crystal; space group; functional; result; observed
Li4Sr3Sn2N6; C2/m; r2SCAN shifted to the HSE06 gap; "n(589 nm) at 46° from c 2.35; refractive index at 589 nm in a direction 42° from the a axis 2.47; refractive index along the b axis at 589 nm 2.50"; -
Rb2ScNpTe4; P2/m; r2SCAN+rVV10 shifted to the HSE06 gap; "refractive index along c* at a wavelength of 589 nm 2.64; refractive index along the b axis at 589 nm 3.51; index of refraction along a at a wavelength of 589 nm 3.42"; -
chalcopyrite ZnSnP2; I-42d; r2SCAN shifted to the HSE06 gap; "ordinary-ray index of refraction at a wavelength of 589 nm 3.67; refractive index for 589 nm light polarised parallel to the c-axis 3.65"; -
SnS; P212121; r2SCAN+rVV10 shifted to the HSE06 gap; "index of refraction along a at a wavelength of 589 nm 3.92; refractive index along the b axis at 589 nm 4.31; refractive index for 589 nm light polarised parallel to the c-axis 4.52"; SnS (orthorhombic): refractive index 3.6 (single crystal, infrared, extrapolated to zero wavelength, excluding lattice and free-carrier parts, infrared reflection)